Calculated properties

formula, symmetry, system, functional, remark, result
La4Te3S4, C2/m, -, r²SCAN+rVV10, -, Pugh ratio (K/G) 2.53; longitudinal sound velocity 3.85 km/s; transverse acoustic velocity 1.96 km/s; average elastic wave velocity vm 2.20 km/s; Debye temperature 206 K; minimum lattice thermal conductivity 0.43 W m⁻¹ K⁻¹
Tl6MgCl8, Fm-3m, -, r²SCAN+rVV10, -, first-neighbor distance r(Mg–Cl) 2.55 Å; first-neighbor distance r(Tl–Cl) 3.14 Å
NiMnPdS4, Imma, -, r2SCAN meta-GGA, "metallic, and in good metals electrons carry most of the heat", Pugh ratio (K/G) 3.06; longitudinal sound velocity 5.33 km/s; transverse acoustic velocity 2.55 km/s; average elastic wave velocity vm 2.86 km/s; Debye temperature 334 K; minimum lattice thermal conductivity 0.89 W m⁻¹ K⁻¹
TaVB4, P6/mmm, -, r2SCAN meta-GGA, -, net spin moment 0.00 μB per atom
Nb3SeI4Br3, P3m1, -, r²SCAN+rVV10, -, Bader partial charge averaged over Nb sites 1.39 e; Bader partial charge averaged over Se sites -0.72 e; Bader partial charge averaged over I sites -0.47 e; Bader partial charge averaged over Br sites -0.52 e
NiAgZn2, P4/mmm, -, r2SCAN meta-GGA, -, R at λ = 450 nm 42 %; R at λ = 550 nm 53 %; R at λ = 633 nm 68 %; R at λ = 650 nm 69 %
SrRhPdP2, I-4m2, -, r2SCAN meta-GGA, -, real part ε1 of the complex permittivity for 633 nm light -0.90; imaginary dielectric function ε2(633 nm) 12
ZnNiF5, C2/c, -, r²SCAN+U shifted to the HSE06 gap, -, "E_onset (direct absorption, α = 1/μm) 3.31 eV; computed onset–gap separation (E_onset − E_gap) 0.19 eV; E_onset (direct absorption, α = 10/μm) 3.52 eV; absorption coefficient at 589 nm from direct transitions 0.00 per μm; maximum theoretical PV efficiency for a 0.5-micrometer-thick absorber (direct absorption only) 2.1 %"
HoAs, Fm-3m, -, r2SCAN meta-GGA, -, plasma frequency 2.04 eV; r.m.s. Fermi speed 6.83 ×10⁵ m/s; product of resistivity and mean free path 82.5 ×10⁻¹⁶ Ω m²
Cs2Ce2US6, C2/m, -, r²SCAN+rVV10, -, valence-band effective DOS at 300 K 1.1e+21 per cm³; separation of the two highest valence bands in the VBM spin channel 0.00 eV; magnitude of the VBM offset between spin channels 2.06 eV
Ba2CaIr3O12, C2/m, -, HSE06 hybrid DFT, -, largest absolute integrated magnetization in any Ir atomic sphere 0.66 μ_B; largest absolute integrated magnetization in any O atomic sphere 0.35 μ_B
V4W5Cr, P4/mmm, -, r2SCAN meta-GGA, -, R at λ = 450 nm 55 %; R at λ = 550 nm 56 %; R at λ = 633 nm 57 %; R at λ = 650 nm 57 %
Zr3Ti3GeSi2, P-62m, -, r2SCAN meta-GGA, -, wavelength of the reflectance dip 470 nm; dip reflectivity R_dip 40 %
Sr2CoRuO6, C2/m, -, r²SCAN+U, -, effective hole mass along the ab-plane normal 1.5 m_e; mh* (∥ b) 1.5 m_e; hole effective mass along a 39 m_e
CmMnSbO, P4/nmm, 121Sb Mössbauer spectrum, r2SCAN meta-GGA, -, antimony isomer shift referenced to InSb 1.23 mm/s; Sb quadrupole interaction eQV_zz 1.30 mm/s; antimony electric field gradient (Vzz) -2.96 ×10²¹ V/m²; η of the EFG at Sb 0.12
Na4CuO3, Cc, -, r²SCAN+U, -, net spin moment 0.12 μB per atom
YScBr6, C2, -, r²SCAN+rVV10, -, m* of holes at 8° from the normal to (001) 0.80 m_e; effective mass of holes at 8° to the a-axis 2.9 m_e; mh* (∥ b) 7.5 m_e
CuZnF6, R-3, -, r2SCAN meta-GGA, -, copper electric field gradient (Vzz) -0.19 ×10²¹ V/m²; η of the EFG at Cu 0.00; absolute value of the nuclear quadrupole coupling constant of copper 1.02 MHz; Cu NQR frequency ν_NQR (highest line) 0.510 MHz; zinc electric field gradient (Vzz) -0.73 ×10²¹ V/m²; η of the EFG at Zn 0.00
In6GaBi2, Amm2, -, r²SCAN+rVV10, -, computed band gap in the presence of spin-orbit coupling 0.00 eV
Cs3BiU2S9, P-3m1, -, r²SCAN+rVV10, -, Bader partial charge averaged over Cs sites 0.82 e; Bader partial charge averaged over Bi sites 1.46 e; Bader partial charge averaged over U sites 2.16 e; Bader partial charge averaged over S sites -0.92 e
MoPt12Al3, P4/mmm, -, r2SCAN meta-GGA, -, atomic volume 14.9 Å³/atom
LaIr5P2, Immm, -, r2SCAN meta-GGA, -, first-neighbor distance r(Ir–P) 2.26 Å; first-neighbor distance r(La–P) 3.12 Å
Ba2PdNbO6, Fm-3m, -, r2SCAN meta-GGA, -, avg. spin mag. moment per Pd (own + induced) 0.95 μ_B
Pd2Pt3Ga, C2/m, -, r2SCAN meta-GGA, -, first-neighbor distance r(Pt–Ga) 2.64 Å; first-neighbor distance r(Pd–Pt) 2.68 Å